DFT results

Compound & Space group & Theory & Volume [Å³ per atom] \\
\hline
Mg2ZrTaN4 & P2/m & SevenNet-0 (machine-learned potential) & 11.1 \\
Ga2NSb & Pmc21, no. 26 & HSE & 18.7 \\
Sc4FeRu3 & Im-3m, no. 229 & MACE-MPA-0 (machine-learned potential) & 16.4 \\
Ti2TaRh & P4/mmm, no. 123 & HSE & 15.9 \\